DFT results

At the PBEsol level, a Ca substitutional on Ta (CaTa) in tetragonal Ta₄N₅ (I4/m, no. 87) (6.25% Ca substitution) shows a D(E) averaged from about 0.4 eV below to about 0.4 eV above EF of 0.220 states/eV per atom. At the MVS level, a free-standing 2D crystal of tetragonal MnCoSe₂ (P4̄m2, no. 115) (4-layer) (remark: doubtful) shows a workfunction of 5.5 eV. According to r²SCAN, monoclinic Pt₂SnSb₃ (Pm, no. 6) has a length of lattice vector a of 5.367 Å, a unit-cell edge length b of 4.005 Å and a unit cell dimension c of 6.606 Å. At the WC level, a (010) film of HfCo6Zn5 (about 12 Å thick ({110} on the underlying cubic axes), with In for the outermost Zn) (remark: doubtful) shows a degree of spin polarisation around EF of -42.35 % and a largest atomic spin magnetic moment of 0.295 μ_B.